DFT results

Sc2SeSF2 (Pmm2), 3 + 3 superlattice | HSE06 | mean distance from Se to its 13 nearest neighbours 2.971 Å